First-principles data

Calculations on a neutral nitrogen interstitial (Nᵢ) in TiHfN₂ (P4/mmm) (32-atom host supercell) with r²SCAN yield a density of states within about 0.4 eV of the Fermi level of 0.353 states/eV per atom.